a free-standing (100) film of 12 cation layers cut from monoclinic (P21/c) Hf0.5Zr0.5O2, Hf and Zr in alternate planes, bare by r2SCAN+rVV10 (remark: not checked against measurements) → spacing between cation layers 1 and 2 (counted from the surface, mean of both faces) 2.203 Å, spacing between cation layers 2 and 3 (counted from the surface, mean of both faces) 2.797 Å, spacing between cation layers 3 and 4 (counted from the surface, mean of both faces) 2.248 Å, spacing between cation layers 4 and 5 (counted from the surface, mean of both faces) 2.792 Å, spacing between cation layers 5 and 6 (counted from the surface, mean of both faces) 2.250 Å, spacing between cation layers 6 and 7 (counted from the surface, mean of both faces) 2.791 Å
free-standing α-Al<sub>2</sub>O<sub>3</sub>(11-20) thin film (corundum, R-3c, 6 cation layers), indexed with a = 4.8 Å, b = 4.8 Å, c = 13.0 Å, 2 × (O → NH) per 36 Å² on each surface by r2SCAN+rVV10 (remark: not checked against measurements) → spacing between cation layers 1 and 2 (counted from the surface, mean of both faces) 2.314 Å, spacing between cation layers 2 and 3 (counted from the surface, mean of both faces) 2.386 Å, spacing between cation layers 3 and 4 (counted from the surface, mean of both faces) 2.374 Å